Simulation summary

r2SCAN+U+rVV10 predicts that MnRhO2(SeO3) (P212121) has a volume per atom of 11 Å^3/atom.
r²SCAN predicts that TaMn<sub>3</sub>C (Pm-3m, No. 221) has a crystallographic density D<sub>x</sub> of 10.41 g/cm³, an energy above the lowest-energy combination of other phases of 295 meV/atom, a cohesion energy of 5.03 eV atom⁻¹ and an electronic DOS g(E<sub>F</sub>) of 0.52 per eV per atom.
r2SCAN+rVV10 predicts that TiRu<sub>2</sub>P<sub>3</sub> (P2<sub>1</sub>/c, No. 14) (no spin) has a crystallographic density D<sub>x</sub> of 6.87 g/cm³, a cohesion energy of 5.66 eV atom⁻¹ and an electronic DOS g(E<sub>F</sub>) of 0.197 per eV per atom.
GGA-PBEsol gives Mg<sub>2</sub>Fe<sub>2</sub>SnGe (P4mm, No. 99) an incompressibility of 81 GPa.